DFT results

crystal & symmetry & method & ΔHf [eV/atom] \\
\hline
Ca4N2ClI & P-6m2 & GGA-PBEsol & -1.5 \\
Sr2Mg2PdPtSi4 & C222, no. 21 & HSE & -0.6 \\
Hf3PtS7Te & R3m, no. 160 & r2SCAN+rVV10 & -1.3 \\
MgZn3STe3 & R3m & PET-MAD-S 1.6 (machine-learned potential) & -0.8 \\